1. α-AlNaO$_{2}$ (space group R$\bar{3}$m): r2SCAN formation enthalpy -2.79 eV per atom [observed: AlNaO2 (Pna21): formation enthalpy = -1136 kJ/mol (298 K)]
2. AlNa$_{3}$P$_{2}$ (space group Ibam): HSE06 calculated lowest direct bandgap 2.32 eV, density 1.95 g/cc, E$_{hull}$ (compound itself excluded from the hull) -67 meV/atom [observed: density = 1.94 g/cm³ (orthorhombic, calculated from X-ray cell)]
3. Y2MnFeO6 (space group P21/c), (211) surface: r2SCAN surface energy 1.34 J m⁻²
4. Ni$_{2}$LaSi (space group R$\bar{3}$m): r2SCAN bulk modulus 109 GPa